Q: What does r2SCAN+rVV10 give for the reaction Ga(C2H5)2* → GaC2H5* + H* + C2H4(g) (β-hydride elimination; the group's β H atom goes to a surface In atom that is bonded to its site) at two bonded surface atoms (In-H and P-Ga(C2H5)2) on otherwise adsorbate-free InP(110) surface (1.47 nm² cell)?
A: The Bader net atomic charge on the reacting In atom, transition state is 0.96 e, the Bader net atomic charge on the reacting Ga atom, transition state is 1.10 e and the Bader net atomic charge on the reacting H atom, transition state is -0.32 e.